First-principles data

Nb2Co (I4/mcm) by optB88-vdW → average DOS within approximately ±0.2 eV of the Fermi level 0.937 states/eV per atom
cubic Cu3V (Fm-3m, no. 225) by GGA-PBEsol → average DOS within approximately ±0.2 eV of the Fermi level 0.550 states/eV per atom, average band velocity magnitude at E_F 2.807 10⁵ m/s, Hill-averaged shear modulus G_H 59.93 GPa, Hill Young's modulus E_H 162.1 GPa, Voigt-Reuss-Hill Poisson ratio ν_VRH 0.352
hexagonal MnPtGa (P63/mmc) by r²SCAN → average DOS within approximately ±0.2 eV of the Fermi level 0.306 states/eV per atom, spin polarization near the Fermi level -1.46 %, highest spin magnetic moment among all atomic sites 4.117 μ_B
tetragonal CuGeTi2 (P4/mmm, no. 123), -0.5% biaxial strain in the (001) plane by r²SCAN → average DOS within approximately ±0.2 eV of the Fermi level 0.921 states/eV per atom, average band velocity magnitude at E_F 2.735 10⁵ m/s, strain energy 0.230 meV atom⁻¹, direction-averaged in-plane stress σ_ip (positive for tension) -0.604 GPa
trigonal HfPdTe4 (P-3m1, no. 164) by DFT-LDA → average DOS within approximately ±0.2 eV of the Fermi level 0.347 states/eV per atom
CuPtF6 (R-3), -1% uniaxial strain along [0001] by MS1 → average DOS within approximately ±0.2 eV of the Fermi level 0.616 states/eV per atom, spin polarization near the Fermi level -100 %, highest spin magnetic moment among all atomic sites 0.810 μ_B
hexagonal B4Ta (P63/mmc, no. 194) by TM → average DOS within approximately ±0.2 eV of the Fermi level 0.239 states/eV per atom
trigonal ordered In0.5Ga0.5Sb0.75As0.25 (P3m1, no. 156), -3% biaxial strain in the (0001) plane by DFT-LDA → average DOS within approximately ±0.2 eV of the Fermi level 0.113 states/eV per atom, strain energy 19.21 meV atom⁻¹, direction-averaged in-plane stress σ_ip (positive for tension) -3.543 GPa
orthorhombic AuCuPd4Sn2 (Amm2, no. 38) by GGA-PBEsol → average DOS within approximately ±0.2 eV of the Fermi level 0.437 states/eV per atom
hexagonal AlOSc3 (P63/mmc, no. 194) by DFT-LDA → average DOS within approximately ±0.2 eV of the Fermi level 1.012 states/eV per atom
tetragonal FeGe3La (I4mm, no. 107) by r2SCAN+SOC → average DOS within approximately ±0.2 eV of the Fermi level 0.487 states/eV per atom
PdNb2S4Se2 (C2/m), +1% uniaxial strain along [010], other dimensions held by HSE12s → average DOS within approximately ±0.2 eV of the Fermi level 0.129 states/eV per atom
tetragonal Au2MgMnN2Pt4 (I4/mmm, no. 139) by HISS (remark: not the ground state) → average DOS within approximately ±0.2 eV of the Fermi level 0.190 states/eV per atom, spin polarization near the Fermi level 0.16 %, highest spin magnetic moment among all atomic sites 3.704 μ_B
tetragonal ordered In0.25Al0.75P (I4/mmm, no. 139) by GGA-PBEsol → average DOS within approximately ±0.2 eV of the Fermi level 0.455 states/eV per atom, Hill-averaged shear modulus G_H 37.47 GPa, Hill Young's modulus E_H 100.0 GPa, elastic constant C11 183.1 GPa, elastic constant C12 56.11 GPa, elastic constant C13 61.45 GPa
β-Sn (I41/amd, no. 141), -2.4% uniaxial strain along [100] by r²SCAN → average DOS within approximately ±0.2 eV of the Fermi level 0.437 states/eV per atom, average band velocity magnitude at E_F 13.33 10⁵ m/s, polarization-averaged intraband plasma energy 9.080 eV, directionally averaged resistivity–mean free path product 8.684 10⁻¹⁶ Ω m², uniaxial stress σ (positive in tension) -0.741 GPa
Sr2K2NiO2S2 (I4/mmm), on the lattice of Sr2K2NiO2Se2 by GGA-PBEsol → average DOS within approximately ±0.2 eV of the Fermi level 0.414 states/eV per atom, spin polarization near the Fermi level -76.58 %, highest spin magnetic moment among all atomic sites 1.004 μ_B
TaNbRuCu (P2/m) by r²SCAN → average DOS within approximately ±0.2 eV of the Fermi level 0.690 states/eV per atom, average band velocity magnitude at E_F 4.882 10⁵ m/s, polarization-averaged intraband plasma energy 5.864 eV, directionally averaged resistivity–mean free path product 8.378 10⁻¹⁶ Ω m²
PdIn (Pm-3m), +2% biaxial strain in the (111) plane, other dimensions held by r2SCAN+rVV10 → average DOS within approximately ±0.2 eV of the Fermi level 0.332 states/eV per atom, average band velocity magnitude at E_F 10.62 10⁵ m/s, strain energy 12.25 meV atom⁻¹, direction-averaged in-plane stress σ_ip (positive for tension) 5.551 GPa
orthorhombic Al7Cu (Fmmm, no. 69) by HSE → average DOS within approximately ±0.2 eV of the Fermi level 0.298 states/eV per atom
infinite-layer CuO2Sr by OFR2 → average DOS within approximately ±0.2 eV of the Fermi level 0.176 states/eV per atom, average band velocity magnitude at E_F 6.843 10⁵ m/s
trigonal AlIn3N3Sb (P3m1, no. 156), on the lattice of In3AlN3As by LAK → average DOS within approximately ±0.2 eV of the Fermi level 0.111 states/eV per atom
tetragonal GeIrRuTi (I-4m2, no. 119) by HLE17 → average DOS within approximately ±0.2 eV of the Fermi level 0.325 states/eV per atom, average band velocity magnitude at E_F 5.561 10⁵ m/s
cubic Mo4ScTa (F-43m, no. 216) by vdW-DF → average DOS within approximately ±0.2 eV of the Fermi level 0.523 states/eV per atom
orthorhombic ordered Hf0.5Ti0.5Ge2 (Amm2, no. 38), +1.2% biaxial strain in the (001) plane by HSE → average DOS within approximately ±0.2 eV of the Fermi level 0.243 states/eV per atom, strain energy 3.830 meV atom⁻¹, direction-averaged in-plane stress σ_ip (positive for tension) 2.929 GPa